DFT results

At the RPBE//r²SCAN+rVV10 level, the reaction O-H* + RuCpEt(CO)2 → O-Ru(C5H5)(CO)2* + C2H6 (first ligand exchange) on α-cristobalite SiO2(101) with 4.9 single silanols per nm² (1.63 nm² cell) (remark: r2SCAN+rVV10 missed its lab check on barriers) shows an activation barrier from the adsorbed state of 1.43 eV, an apparent activation energy (TS relative to the separated reactants) of 1.70 eV, a reverse barrier from the adsorbed products of 1.58 eV and an Ea,overall incl. desorption (largest energy increase from any state to a later one) of 1.70 eV.
At the r²SCAN+rVV10 level, the etch step (*Si)2(*SiH)SiF + HF(g) + H2O(g) → (*Si)2SiF2 + *SiH2 + H2O(g) (HF breaking the Si-Si dimer bond, with H2O as the proton's relay; doped with P; P in place of a subsurface Si, two bonds from the site) on Si(100)-(2×1), with one H on each dimer atom (1.18 nm² cell) (remark: this method missed its lab check on barriers; a higher saddle may lie on the way; a state is metallic, and so sensitive to the k-mesh; for very heavy doping, and the dopant's effect is uncertain by about 0.1 eV; the saddle covers only part of the step) shows an energy barrier from the adsorbed reactants to the transition state of 1.05 eV, an E(TS) − E(separated reactants) of 0.18 eV and a reverse barrier from the adsorbed products of 1.81 eV.